First-principles data

HISS run on Ge4Ni2TiZr (P4mm, #99), at 20 GPa finished: theoretical energy gap = 0.00 eV
SevenNet-0 (machine-learned potential) run on YScCu2Ga2 (P-3m1) finished: VRH shear modulus G = 28.11 GPa, E_Hill = 75.61 GPa, elastic constant C11 = 145.3 GPa, elastic constant C12 = 83.46 GPa, elastic constant C13 = 54.87 GPa, elastic constant C33 = 90.04 GPa
DFT-LDA run on Bi4CsKMg4Rb2 (I4mm, #107) (remark: without LO-TO splitting) finished: highest Γ-point phonon frequency = 257 1/cm
PET-OMat-S (machine-learned potential) run on Si3Sn (Pmmn, #59), -2.25% biaxial strain in the (010) plane, other dimensions held finished: E_strain = 13.60 meV per atom, mean in-plane stress σ∥ (positive = tensile) = -4.253 GPa
GGA-PBEsol run on Au5Mn (Cmmm, #65) finished: heat of formation = -0.02 eV atom⁻¹
r²SCAN run on In4P3Sb (P-43m, #215) finished: mean atomic volume = 27.9 Å3/atom
BEEF-vdW run on Pt2YZn (I4/mmm, #139) finished: lowest optical phonon frequency at Γ (imaginary shown as negative) = 78.92 1/cm
vdW-DF3-opt2 run on rock-salt hafnium nitride, +1.8% shear strain between [001] and [110] finished: density of states within about 0.2 eV of the Fermi energy = 0.304 states/eV per atom, mean Fermi speed = 10.82 10⁵ m/s, E_strain = 1.461 meV per atom, shear stress τ = 2.242 GPa